DFT results

* CaZnAsH in R-3m, (11-20) face, 10.2 Å film: DFT (PBEsol) electron affinity (EA) 3.14 eV